At the r²SCAN level, a neutral cadmium self-interstitial in Cd3 Hg1 Se3 Te1 [P3m1, No. 156] (pure-element reservoirs, 32-atom supercell) shows a formation energy of 0.61 eV. According to r²SCAN, a neutral vacant carbon site (site 1 of 3) in C3 Cr2 N5 Ti6 [P1, No. 1] (pure-element reservoirs, 32-atom supercell) has a formation energy of 1.23 eV. According to r2SCAN+SOC, a neutral vacant palladium site (site 1 of 2) in In1 Nb12 Pd3 [Pmmm, No. 47] (pure-element reservoirs, 32-atom supercell) (remark: doubtful: it includes the strain energy of another functional's geometry) has a formation energy of 3.87 eV. At the mBEEF level, a neutral S-on-Bi antisite in YTl2BiS4 [P2/m] (32-atom cell, from the pure elements) (remark: doubtful: it includes the strain energy of another functional's geometry) shows a formation energy of 2.76 eV. According to MACE-MPA-0 (machine-learned potential), a neutral vacant iron site (site 1 of 3) in Fe4 Mn1 Ni4 Pt3 [Pmmm, No. 47] (pure-element reservoirs, 48-atom supercell) has a formation energy of 1.42 eV. According to r²SCAN, a neutral vacant tellurium site (site 1 of 2) in As2 Ge1 Sc6 Te3 [P-1, No. 2] (pure-element reservoirs, 36-atom supercell) has a formation energy of 3.78 eV. At the GGA-PBEsol level, neutral antimony on the palladium site in O8 Pd3 Sb1 [R-3m, No. 166] (pure-element reservoirs, 24-atom supercell) shows a formation energy of -2.34 eV. According to r2SCAN+rVV10, a neutral Ga-on-Sc antisite in Sc2CuGa2 [P4/mbm] (30-atom cell, from the pure elements) has a formation energy of 1.66 eV. According to SevenNet-0 (machine-learned potential), a neutral La vacancy (site 2 of 2) in La6CO5 [C2/m] (36-atom cell, from the pure elements) has a formation energy of 1.46 eV. At the r²SCAN level, a neutral interstitial hydrogen atom in Al1 Ba1 O8 P2 [P-3m1, No. 164] (pure-element reservoirs, 36-atom supercell) shows a formation energy of -1.57 eV. At the PBEsol+D3(BJ) level, a neutral vacant antimony site in Al4 In1 P4 Sb1 [R3m, No. 160] (pure-element reservoirs, 40-atom supercell) (remark: doubtful: it includes the strain energy of another functional's geometry) shows a formation energy of 2.69 eV. According to r²SCAN, neutral aluminum on the silver site (next to 6 Ag, 1 Al and 7 Mg) in Ag6 Al1 Mg5 [C2/m, No. 12] (pure-element reservoirs, 24-atom supercell) has a formation energy of 0.67 eV. At the rev-vdW-DF2 level, neutral tellurium on the tin site in Sn1 Te2 [P-3m1, No. 164] (27-atom cell, Te-rich growth conditions) (remark: doubtful: the cell, or its vacuum, may be too small for this result) shows a formation energy of 0.06 eV. At the HSE06+D3(BJ) level, a neutral Se-on-Ni antisite in RhNi3Se8 [P-3m1] (36-atom cell, from the pure elements) (remark: doubtful: it includes the strain energy of another functional's geometry) shows a formation energy of 1.77 eV. At the r²SCAN level, a neutral Li interstitial in RbKAgP [P21/m] (32-atom cell, from the pure elements) (remark: doubtful) shows a formation energy of 1.50 eV. According to r²SCAN, a neutral vacant germanium site (next to 3 Te) in Bi2 Ge2 S1 Te4 [R3m, No. 160] (pure-element reservoirs, 36-atom supercell) (remark: doubtful: it includes the strain energy of another functional's geometry) has a formation energy of 0.51 eV. According to LDA, a neutral B vacancy in Al3BP2As2 [Pmm2] (72-atom cell, from the pure elements) (remark: doubtful: it includes the strain energy of another functional's geometry) has a formation energy of 1.17 eV. According to r²SCAN, a neutral interstitial hydrogen atom in Mn3 Nb2 Ta1 [P4/mmm, No. 123] (pure-element reservoirs, 24-atom supercell) has a formation energy of 0.18 eV. According to GGA-PBEsol, a neutral vacant oxygen site in δ-LiAlO<sub>2</sub> (pure-element reservoirs, 40-atom supercell) has a formation energy of 6.89 eV. At the GGA-PBEsol level, a neutral As vacancy (site 1 of 5) in In4Ga3P2As5 [R3m] (42-atom cell, from the pure elements) shows a formation energy of 2.10 eV. According to SOGGA, neutral iron on the iridium site in Co3 Fe1 Ir4 [I4/mmm, No. 139] (pure-element reservoirs, 32-atom supercell) (remark: doubtful: it includes the strain energy of another functional's geometry) has a formation energy of 0.35 eV. According to vdW-DF-cx, a neutral V vacancy in Ti2VCN2 [I4mm] (30-atom cell, from the pure elements) (remark: doubtful: it includes the strain energy of another functional's geometry) has a formation energy of 2.75 eV. At the r2SCAN+rVV10 level, a neutral vacant tantalum site in Pt1 S2 Se2 Ta1 [P3m1, No. 156] (pure-element reservoirs, 24-atom supercell) shows a formation energy of 3.51 eV. At the LDA level, a neutral vacant hafnium site (next to 1 C and 3 N) in C1 Hf2 N1 [R3m, No. 160] (pure-element reservoirs, 28-atom supercell) (remark: doubtful: it includes the strain energy of another functional's geometry) shows a formation energy of 4.37 eV. At the optB88-vdW level, a neutral vacant tungsten site (next to 8 Ti and 6 W) in Ti1 W1 [Pmmn, No. 59] (32-atom cell, Ti-rich growth conditions) (remark: doubtful: it includes the strain energy of another functional's geometry) shows a formation energy of 4.27 eV. According to BEEF-vdW, a neutral vacant scandium site (site 2 of 3) in Cu4 Sc3 Y1 [P4/mmm, No. 123] (pure-element reservoirs, 32-atom supercell) (remark: doubtful: it includes the strain energy of another functional's geometry) has a formation energy of 1.71 eV. At the r²SCAN level, a neutral H interstitial in CoSe [P-3m1] (36-atom cell, Co-rich) (remark: doubtful: it includes the strain energy of another functional's geometry) shows a formation energy of 0.58 eV. According to LDA, a neutral interstitial copper atom in Ge7 Se7 Sn1 Te1 [Pm, No. 6] (pure-element reservoirs, 32-atom supercell) (remark: doubtful: it includes the strain energy of another functional's geometry) has a formation energy of 0.62 eV. According to PET-OMat-S (machine-learned potential), a neutral vacant tellurium site (next to 6 In) in Ge1 In2 S1 Te2 [P3m1, No. 156] (pure-element reservoirs, 24-atom supercell) has a formation energy of 0.95 eV. According to HSE, a neutral vacant tin site in ordered Sn<sub>0.25</sub>Ge<sub>0.75</sub> [I-42d, No. 122] (32-atom cell, Ge-rich growth conditions) (remark: doubtful: it includes the strain energy of another functional's geometry) has a formation energy of 3.23 eV. According to BEEF-vdW, neutral beryllium on the tantalum site in Be17 Ta2 [R-3m, No. 166] (38-atom cell, Ta-rich growth conditions) (remark: doubtful: it includes the strain energy of another functional's geometry) has a formation energy of 2.71 eV. At the MACE-MPA-0 (machine-learned potential) level, a neutral Te vacancy (site 1 of 3) in Cd2SeTe [Pm] (24-atom cell, from the pure elements) shows a formation energy of 2.42 eV.